DFT results

Formula; Symmetry; Theory; Result
Fe2O2(TeO3); P21/c; r2SCAN+U shifted to the HSE06 gap; "refractive index for 589 nm light polarised parallel to the b-axis 2.28; refractive index along a* (λ = 589 nm) 2.29; refractive index along the c axis at 589 nm 2.34"
Au2BaSe4Si; I222; r2SCAN+rVV10 shifted to the HSE06 gap; "refractive index at 589 nm for light polarized along a 3.02; refractive index for 589 nm light polarised parallel to the b-axis 2.95; refractive index along the c axis at 589 nm 2.77"
Br5GeNaRb2; Cmc21; r2SCAN+rVV10 shifted to the HSE06 gap; "refractive index at 589 nm for light polarized along a 2.01; refractive index for 589 nm light polarised parallel to the b-axis 1.95; refractive index along the c axis at 589 nm 1.93"
HgPdF4; P21/c; r2SCAN shifted to the HSE06 gap; "index of refraction at 6° to the a-axis for a wavelength of 589 nm 1.87; refractive index approximately perpendicular to (001) at a wavelength of 589 nm 1.93; refractive index for 589 nm light polarised parallel to the b-axis 1.97"
C17H9F4N; P-1; r2SCAN+rVV10 shifted to the HSE06 gap; "refractive index n at 10° from [010] (λ = 589 nm) 1.57; index of refraction at 14° to the a-axis for a wavelength of 589 nm 1.95; refractive index approximately perpendicular to (001) at a wavelength of 589 nm 2.21"
Ga4Te3 (gallium telluride); Pnnm; r2SCAN+rVV10 shifted to the HSE06 gap; "refractive index at 589 nm for light polarized along a 4.99; refractive index for 589 nm light polarised parallel to the b-axis 4.71; refractive index along the c axis at 589 nm 5.23"
Cl2I4TiTl2; C2/m; r2SCAN+rVV10 shifted to the HSE06 gap; "index of refraction at 34° to the a-axis for a wavelength of 589 nm 2.84; refractive index (589 nm, 42° from c) 3.13; refractive index for 589 nm light polarised parallel to the b-axis 3.50"
C26H18Br2N2Ni; P-1; r2SCAN+rVV10 shifted to the HSE06 gap; "index of refraction at 36° to the a-axis for a wavelength of 589 nm 1.73; refractive index n at 7° from [010] (λ = 589 nm) 1.91; refractive index approximately perpendicular to (001) at a wavelength of 589 nm 2.08"
F8H2KRh; P-1; r2SCAN+rVV10 shifted to the HSE06 gap; "refractive index (589 nm, 48° from c) 1.63; refractive index (589 nm, 43° from c) 1.67; index of refraction at 32° to the a-axis for a wavelength of 589 nm 1.81"
FH3Mg2; Cmcm; r2SCAN shifted to the HSE06 gap; "refractive index at 589 nm for light polarized along a 1.73; refractive index for 589 nm light polarised parallel to the b-axis 1.66; refractive index along the c axis at 589 nm 1.72"
Ba3As4 (barium arsenide); Fdd2; r2SCAN+rVV10 shifted to the HSE06 gap; "refractive index at 589 nm for light polarized along a 4.88; refractive index for 589 nm light polarised parallel to the b-axis 3.27; refractive index along the c axis at 589 nm 3.20"
Ba4Mn2O7 (barium manganese oxide); Cmce; r2SCAN+U shifted to the HSE06 gap; "refractive index at 589 nm for light polarized along a 2.23; refractive index for 589 nm light polarised parallel to the b-axis 2.20; refractive index along the c axis at 589 nm 2.21"
CaDyCuTe3 (calcium dysprosium copper telluride); P21/m; r2SCAN+rVV10 shifted to the HSE06 gap; "refractive index (589 nm, 28° from c) 3.13; index of refraction at 41° to the a-axis for a wavelength of 589 nm 3.41; refractive index for 589 nm light polarised parallel to the b-axis 3.47"
O12P3TaTi; R3c; r2SCAN shifted to the HSE06 gap; "refractive index at 589 nm (E ⊥ c) 1.81; refractive index along the c axis at 589 nm 1.79"
NaSrTaS4 (sodium strontium tantalum sulfide); P21/m; r2SCAN+rVV10 shifted to the HSE06 gap; "index of refraction at 33° to the a-axis for a wavelength of 589 nm 2.36; refractive index for 589 nm light polarised parallel to the b-axis 2.38; refractive index (589 nm, 51° from c) 2.44"
C6H8N4; Pna21; r2SCAN+rVV10 shifted to the HSE06 gap; "refractive index at 589 nm for light polarized along a 1.89; refractive index for 589 nm light polarised parallel to the b-axis 3.44; refractive index along the c axis at 589 nm 1.81"
C12H13Cl3O; P21; r2SCAN+rVV10 shifted to the HSE06 gap; "refractive index (589 nm, 18° from c) 1.66; refractive index for 589 nm light polarised parallel to the b-axis 1.78; index of refraction at 41° to the a-axis for a wavelength of 589 nm 1.85"
F4H4NSc; Pnma; r2SCAN+rVV10 shifted to the HSE06 gap; "refractive index at 589 nm for light polarized along a 1.45; refractive index for 589 nm light polarised parallel to the b-axis 1.44; refractive index along the c axis at 589 nm 1.42"
C5H8CuO5; P21/c; r2SCAN+rVV10 shifted to the HSE06 gap; "RI at 589 nm (almost normal to the bc plane) 1.54; refractive index for 589 nm light polarised parallel to the b-axis 1.69; refractive index (589 nm, 8° from c) 1.70"
As2BaO8Zn2; R-3; r2SCAN shifted to the HSE06 gap; "refractive index at 589 nm (E ⊥ c) 1.83; refractive index along the c axis at 589 nm 1.82"
Na14Zn2S9 (sodium zinc sulfide); P-3; r2SCAN shifted to the HSE06 gap; "refractive index at 589 nm (E ⊥ c) 1.95; refractive index along the c axis at 589 nm 1.94"
AcHfIrO6 (actinium hafnium iridium oxide); P312; r2SCAN shifted to the HSE06 gap; "refractive index at 589 nm (E ⊥ c) 1.92; refractive index along the c axis at 589 nm 2.69"
As2EuNaO7; C2; r2SCAN shifted to the HSE06 gap; "index of refraction at 21° to the a-axis for a wavelength of 589 nm 1.65; refractive index (589 nm, 34° from c) 1.68; refractive index for 589 nm light polarised parallel to the b-axis 1.69"
CuO6SeZn2; C2/c; r2SCAN shifted to the HSE06 gap; "index of refraction at 22° to the a-axis for a wavelength of 589 nm 1.98; refractive index (589 nm, 18° from c) 2.05; refractive index for 589 nm light polarised parallel to the b-axis 2.11"